Calculated properties

| compound | space group | theory | result |
|---|---|---|---|
| B1 Nb1 W1 | Cmcm | r²SCAN | ⟨q_Bader⟩(Nb) 1.21 e; ⟨q_Bader⟩(W) -0.17 e; ⟨q_Bader⟩(B) -1.04 e |
| P1 Te3 Y4 | I4/mmm | r2SCAN+rVV10 | Te 5p-band center vs. EF (occupied states) -4.59 eV |
| Eu1 H1 Ni2 P1 | Cmcm | r²SCAN | magnetization M 0.0 μB/atom |
| Ge3 V12 Zn1 | Pmmm | r²SCAN | Vzz at the Zn nucleus 1.09 ×10²¹ V/m²; Zn-site field-gradient asymmetry parameter 0.84; abs(CQ) for Zn 3.21 MHz; highest NQR transition frequency for Zn 0.872 MHz |
| C4 F9 K1 O3 S1 | P-1 | r2SCAN+rVV10 | electron effective mass me* at 19° to [1−10] 1.9 m_e; effective mass mn* for electrons 22° away from the a axis 2.5 m_e; electron m* at 5° relative to the a–b plane normal 6.0 m_e |
| Br1 Ca1 Cs2 I3 | Immm | r2SCAN+rVV10 | minimum Ca–Br interatomic distance 2.82 Å; minimum Ca–I interatomic distance 3.02 Å; minimum Cs–I interatomic distance 3.78 Å |
| KPuBr4 | C2/m | HSE06 | calculated VBM–CBM gap 3.0 eV |
| Cl12 Hg2 K1 Np3 | C2/m | r2SCAN+U | net μ_spin (SOC) 9.62 μB per formula unit |
| LaIrGe2 | Cmcm | r²SCAN | N(EF) including spin-orbit coupling 0.46 per eV per atom |
| C4H8BNaO4 | C2/c | r2SCAN+rVV10 | me*[001] 0.80 m_e; conduction-band effective mass along the bc-plane normal 2.0 m_e; electron m* (∥ b) 3.5 m_e |
| Ag1 Cs1 F6 Pd1 | P312 | r²SCAN | bandgap (r2SCAN, SOC not included) 1.59 eV |
| Am1 Na3 Sb2 | P-3m1 | r2SCAN+rVV10 | minimum Na–Sb interatomic distance 3.01 Å; first-neighbor distance r(Na–Na) 3.18 Å; minimum Am–Sb interatomic distance 3.33 Å |
| C10H6N4O4S2 | P21/c | r2SCAN+rVV10 | heat of formation 0.0 eV per atom |
| Au1 Pd1 Pt1 Zn1 | P4mm | r²SCAN | abs(CQ) for Zn 2.69 MHz; highest NQR transition frequency for Zn 0.808 MHz |
| Ba1 O6 Pu2 | P-31m | r²SCAN | minimum Pu–O interatomic distance 2.14 Å; minimum Ba–O interatomic distance 2.74 Å |
| B3 Mn5 | I4/mcm | r²SCAN | volume per atom 9 Å3/atom |
| C7 Sc5 W2 | Cmmm | r²SCAN | interband contribution to ε2 at 0.5 eV 20; interband contribution to ε2 at 0.75 eV 17; interband contribution to ε2 at 1 eV 17; interband contribution to ε2 at 1.25 eV 15; interband contribution to ε2 at 1.5 eV 18; interband contribution to ε2 at 2 eV 13 |
| In2 S5 Sn1 | P1 | r2SCAN+rVV10 shifted to the HSE06 gap | real part of the refractive index at 589 nm with the electric field 31° off the b axis 2.34; principal refractive index at 589 nm (axis inclined 55° to c) 2.53; refractive index n at 24° from [100] (λ = 589 nm) 2.61 |
| KNpN2 | C2/m | HSE06 | calculated VBM–CBM gap 2.8 eV |
| Ba2Cu2AlF11 | P32 | HSE06 | calculated VBM–CBM gap 5.2 eV |
| Ir1 Ni3 V1 | Cm | r²SCAN | heat of formation -0.2 eV per atom |
| Gd1 La2 O7 Sb1 | Imma | r²SCAN | largest local spin moment inside an integration sphere 6.84 Bohr magnetons; average spin splitting within 1 eV below the valence band maximum 0.024 eV; splitting between spin-up and spin-down bands averaged over the bottom 1 eV of empty states 0.038 eV; energy of the lowest competing magnetic order relative to the lowest altermagnetic order 0.0 meV per magnetic atom |
| Ag4 Ca1 La1 | Imm2 | r²SCAN | Drude plasma energy ħΩ_p 3.90 eV; square root of the mean-square Fermi velocity 4.98 ×10⁵ m/s; figure of merit ρ0λ 17.3 ×10⁻¹⁶ Ω m²; ωp,min 3.35 eV; largest principal value of ωp 4.69 eV; best-axis ρλ 12.6 ×10⁻¹⁶ Ω m² |
| Ba1 F7 Fe1 Mn1 | C2/c | r2SCAN+U | minimum Fe–F interatomic distance 1.92 Å; minimum Mn–F interatomic distance 2.08 Å; minimum Ba–F interatomic distance 2.68 Å |
| Co3 Pd5 | P4/mmm | r²SCAN | interband contribution to ε2 at 3 eV 12; interband contribution to ε2 at 5 eV 5.1 |
| Bi6 O12 Sn1 | R-3 | r²SCAN | Vzz at the Bi nucleus 14.4 ×10²¹ V/m²; Bi-site field-gradient asymmetry parameter 0.91; abs(CQ) for Bi 147 MHz; highest NQR transition frequency for Bi 22.7 MHz; Vzz at the Sn nucleus 3.87 ×10²¹ V/m²; Sn-site field-gradient asymmetry parameter 0.00 |
| F7 Na1 Rb2 Zn2 | I4/mmm | r²SCAN | energy separation between the two highest valence bands 0.00 eV |
| Ca1 La3 Ni8 | R3m | r²SCAN | first-neighbor distance r(Ni–Ni) 2.54 Å; minimum La–Ni interatomic distance 2.94 Å; minimum Ca–Ni interatomic distance 2.98 Å |
| Se8 Ta2 Te1 | I422 | r2SCAN+rVV10 | Se 4p-band center vs. EF (occupied states) -3.64 eV |
| Al1 Ge1 W6 | Pm-3 | r²SCAN | W 5d projected DOS at the Fermi level (states/eV per W atom) 0.52; Al 3p projected DOS at the Fermi level (states/eV per Al atom) 0.11; Ge 4s projected DOS at the Fermi level (states/eV per Ge atom) 0.014; Ge 4p projected DOS at the Fermi level (states/eV per Ge atom) 0.10 |
| Bi3 Pt1 | P21/m | r2SCAN+rVV10 | ε1 at 633 nm -9.6; imaginary permittivity ε″ at 633 nm 24 |
| B1 Co2 Rh1 Sc1 | P4/mmm | r²SCAN | bulk modulus 174 GPa |